First-principles data

Within HSE06+SOC, In0.4375Al0.5625P/Al0.875Ga0.125As on GaAs(110) is found to have a conduction band offset ΔE_c (positive if lower in In₀.₄₃₇₅Al₀.₅₆₂₅P) of 0.037 eV.
Within r2SCAN, monoclinic CrMn₂O₄ (C2/c) is found to have a Weiss temperature θ_W of -274 K. When CrMn2O4 (spinel) is measured, the Curie-Weiss temperature is -300 K.
cubic Ni₅Nb (F4̄3m) was studied in r2SCAN, where its Curie temp. equals 44 K, its mean-field transition temperature T_MF equals 79 K, its Weiss temperature θ_W equals 79 K and its magnon bandwidth equals 283 meV.
hexagonal AlNi₃Ta₂ (P6₃/mmc) was studied in r2SCAN, where its Curie temp. equals 228 K, its spin-wave stiffness equals 534 meV Å² and its exchange stiffness constant equals 6.4 pJ/m.
Within G0W0@r2SCAN, plus r2SCAN's shift by spin-orbit coupling, AgInTe2 (I-42d) (on the r2SCAN+rVV10 structure) is found to have a calculated minimum vertical gap between the valence and conduction bands of 0.93 eV. As measured, it has a smallest direct gap of 1.12 eV (300 K, absorption).
Within r2SCAN, V2CrMn3 (P4/mmm) (remark: may be wrong, to judge by measurements) is found to have a Curie temp. of 2950 K, a mean-field transition temperature T_MF of 3820 K, a Weiss temperature θ_W of -5840 K, a magnon bandwidth of 884 meV, a spin-wave stiffness of 14000 meV Å² and an exchange stiffness constant of 71 pJ/m.
PbBi₂S₄(100) with an Ag₂BaSnSe₄(010) overlayer was studied in r2SCAN+rVV10 with HSE06 band edges (remark: this method missed its lab check), where its conduction band offset ΔE_c (positive if lower in PbBi₂S₄) equals 0.51 eV.
N-type carriers in monoclinic C₄H₂KN₃O (P2₁/c) was studied in HSE06+SOC (remark: The electrons are so heavy that they may hop rather than move in bands, which the calculation assumes), where its thermoelectric power at 300 K and a carrier density of 1e+18 cm⁻³ equals -725 μV K⁻¹, its thermoelectric power at 300 K and a carrier density of 1e+19 cm⁻³ equals -526 μV K⁻¹, its thermoelectric power at 300 K and a carrier density of 1e+20 cm⁻³ equals -329 μV K⁻¹ and its thermoelectric power at 300 K and a carrier density of 1e+21 cm⁻³ equals -138 μV K⁻¹.
tetragonal IrNiZr₄ (I422) was studied in r2SCAN, where its principal EFG component V_zz at the Ir site equals -17.2 ×10²¹ V/m², its asymmetry parameter of the electric field gradient at Ir equals 0.00, its magnitude of C_Q(Ir) equals 339 MHz and its frequency of the uppermost Ir NQR line equals 170 MHz.
Within r2SCAN, SrRh2O4 (I41) is found to have a saturation magnetic polarisation J_s of 0.25 T and a spin polarisation P(E_F) of -83 %.
Within r2SCAN with HSE06 band edges, Cu on Mg's site in MgSeO3 (Pnma) (in the growth that favours it most) is found to have an energy of formation for net charge +1 with the electron chemical potential at the VBM of -0.14 eV and an energy of formation for net charge 0 with the electron chemical potential at the VBM of 0.48 eV.
trigonal Al₄GaFe₇ (P3̄m1) was studied in r2SCAN, where its spin polarisation P(E_F) equals -35 %.
Within r2SCAN, tetragonal Sn₆Ir₄Ba (I4̄2m) is found to have a principal EFG component V_zz at the Ir site of 9.01 ×10²¹ V/m² and an asymmetry parameter of the electric field gradient at Ir of 0.39.
monoclinic PdS₂O₈ (C2/m) (T = 600 K) was studied in r2SCAN+rVV10, where its lattice thermal conductivity along the a axis equals 1.2 W/m·K, its lattice thermal conductivity along the b axis equals 0.44 W/m·K and its κ_lat (c axis) equals 7.9 W/m·K.
orthorhombic CdCeRbSe₃ (Cmcm) was studied in HSE06, where its calculated bandgap energy equals 3.0 eV.
trigonal SrMg₂P₂O₈ (P3̄) (T = 300 K) was studied in r2SCAN, where its ω at 50% κ_ph accumulation (100 nm grains) equals 80 cm⁻¹.